- FeMnPtPd$_2$Ni$_3$ (space group Pm), at 1.5 GPa: DFT (PBEsol) volume 13 Å³ per atom
- NbPt$_2$Se$_3$Te$_3$ (space group Cm), at 4 GPa: r2SCAN+rVV10 volume 23 Å³ per atom